crystal; symmetry; system; method; remark; result
Sc4Pt3Zn; R-3m, rhombohedral; -; DFT (r2SCAN); -; bulk modulus 130 GPa
BiSb3Se6; P21/m, monoclinic; -; r2SCAN+rVV10; -; "shear modulus 15 GPa; Young's modulus 37 GPa"
Cu6TaNbTe8; P-4m2, tetragonal; (001) surface; r2SCAN+rVV10; may be polar; surface energy 0.64 J/m2
Y5P4S; I4/m, tetragonal; -; r2SCAN+rVV10; -; "density 4.46 g/cm³; energy above competing phases -2 meV/atom; cohesive energy 5.93 eV/atom; states at Fermi level 0.18 per eV per atom"
Li2SbF5; Cm, monoclinic; (001) surface; DFT (r2SCAN); -; surface energy 0.39 J/m2
cubic Ti2C; -; (100) surface; DFT (r2SCAN); -; adsorption energy of H by r2SCAN -1.106 eV
Ta2Be3; P-3m1; (10-10) surface; DFT (r2SCAN); -; surface energy 2.79 J/m2
Ho2PoS2; Immm, orthorhombic; -; r2SCAN+rVV10; -; volume 30.1 Å³/atom
CsTaWO6; Imma, orthorhombic; -; r2SCAN+rVV10; -; net magnetic moment 0.00 μB/atom
Hf2NbMn8Al; P3m1; (01-11) surface; DFT (r2SCAN); -; surface energy 2.09 J/m2
Sc17TiMo3O36; P1, triclinic; -; DFT (r2SCAN); -; "density 4.35 g/cm³; energy above competing phases 14 meV/atom; cohesive energy 6.85 eV/atom"
Hg4TeSeS2; I-42m, tetragonal; -; r2SCAN+rVV10; -; formation energy -0.18 eV/atom
ordered ZnTe0.5S0.5; Cm, monoclinic; -; derived from HSE06, and from the study of doping limits (r2SCAN, against HSE06's band edges); -; span between the two doping limits 2.59 eV
Er4S3; R-3m; -; DFT (r2SCAN); -; volume 22.1 Å³/atom
ilmenite-type ZnGeO3; -; magnesium interstitial; a hydrogen-like model (on r2SCAN's band mass); a hydrogen-like estimate; "defect's donor level, below the conduction-band bottom 0.02 eV; defect's deepest level, from the nearer band edge 0.07 eV"
ZrIrBe; Pmma, orthorhombic; (311) surface; DFT (r2SCAN); -; adsorption energy of H by r2SCAN -1.117 eV